Calculated properties

## GeSi₃C₄ [P3m1, No. 156], substitutional B on the C site (site 4 of 4), 1 in every 16 substituted
DFT-PBE results
substitution energy E_sub: 1.92 eV